First-principles data

tetragonal Pd₄Ag₃Hg (P4/mmm) was studied in DFT (r2SCAN), where its computed band-gap energy equals 0.00 eV.
tetragonal Na₂CaRu₄P₄ (I4/mmm) was studied in DFT (r2SCAN), where its average volume per atom equals 17.1 A^3/atom.
Ni10Ir5OsTe32 (C2) was studied in DFT (r2SCAN), where its formation energy per atom equals -0.24 eV per atom.
Ba2(SO4)2·H2O (P31) was studied in DFT (r2SCAN), where its energy above the convex hull of competing phases equals 38 meV atom⁻¹.
Measurements on Ga2Se3 (Cc) find a band gap of 2.04 eV (β, 77 K, indirect, electroabsorption). beta-Ga2Se3 (Cc) was studied in hybrid DFT (HSE06), where its computed band-gap energy equals 2.14 eV.
Within r2SCAN+rVV10, the (100) surface plane of monoclinic As₂TeSe₂ (C2/m) is found to have a γ_surf of 0.21 J/m^2.
monoclinic LiGa₃Al₂Te₂Se₆ (C2) was studied in r2SCAN+rVV10, where its incompressibility equals 38 GPa.
Within DFT (r2SCAN), orthorhombic PtHfO₄ (Cmmm) is found to have a formation energy per atom of -2.16 eV per atom.
Within r2SCAN+rVV10, orthorhombic CdGa₂SiP₄ (Pmn2₁) is found to have an average volume per atom of 20.6 A^3/atom.
Within DFT (r2SCAN), cubic Mo₆Ni₁₆As₇ (Fm-3m) is found to have an incompressibility of 198 GPa.
orthorhombic Cd₅Mn₂O₈ (Immm) was studied in r2SCAN+U, where its net magnetic moment μ equals 0.00 μB per atom.
Within DFT (r2SCAN), cubic Y₆Zr₂₁C₂₆ (Fm-3m) is found to have a mass per unit volume of 6.22 g/cc, an energy above the convex hull of competing phases of 64 meV atom⁻¹, a cohesive energy E_c of 7.28 eV per atom and an electronic density of states at the Fermi level N(E_F) of 0.22 per eV per atom.
Ta7Ga2 (I4/mmm) was studied in DFT (r2SCAN), where its formation energy per atom equals -0.02 eV per atom.
The (116) surface plane of tetragonal SrAl₂Ge₂ (I4/mmm) was studied in DFT (r2SCAN), where its γ_surf equals 0.65 J/m^2.
trigonal Nb₄P₂N₃ (P-3m1) was studied in DFT (r2SCAN), where its incompressibility equals 249 GPa.
Within DFT (PBEsol), tetragonal RuIr₂Al₂Si (P4mm) is found to have a formation energy per atom of -0.81 eV per atom.
The (110) surface plane of orthorhombic AgCuGaAlS₄ (P222₁) was studied in r2SCAN+rVV10, where its γ_surf equals 0.66 J/m^2.
Within DFT (r2SCAN), monoclinic Na₂Ca₃H₂(PO₄)₂ (P2₁/c) is found to have an average volume per atom of 14.2 A^3/atom.
The (100) surface plane of rocksalt HfN (Fm-3m) (slab: large) was studied in the study of adsorption in BEEF-vdW (on RPBE's structures), where its BEEF-vdW ensemble spread of the H* binding energy equals 0.18 eV, its BEEF-vdW ensemble spread of the N* binding energy equals 0.46 eV and its BEEF-vdW ensemble standard deviation of E_ads(H) − E_ads(N) equals 0.30 eV.
Within DFT (r2SCAN), hexagonal Sr₂CaTi₃Si₃ (P6₃/mcm) is found to have a maximum on-site magnetic moment of 1.41 Bohr magnetons, a μ_0M_s of 0.00 T, a modulus of the electron spin polarization P(E_F) of 0.00 % and a magnetic energy difference ΔE = E_other − E_FM (lowest-energy other order) of -43 meV per magnetic atom.
monoclinic NaCd₁₅Zn₁₆Te₃₁F (Cm) was studied in a learned potential, on a structure that the potential relaxed and DFT didn't, where its volume after relaxation with a machine-learning interatomic potential instead of DFT equals 30.64 A^3/atom, its energy of formation ΔE_f from a machine-learned interatomic potential at the geometry optimized with that potential rather than DFT equals -0.589 eV per atom and its MLP-predicted formation energy with respect to competing phases for a structure relaxed by the MLP only, without DFT equals 45 meV atom⁻¹.
Within DFT (r2SCAN), Hf3Ir2ZnSb4 (I-42d) is found to have a formation energy per atom of -0.49 eV per atom.
Within DFT (r2SCAN), the (10-11) surface of Ba13Au14As14 (P-3) is found to have a work function φ of 3.51 eV.
cubic Zr₆Nb₂C₇ (P4₃32) was studied in DFT (r2SCAN), where its average volume per atom equals 13.4 A^3/atom.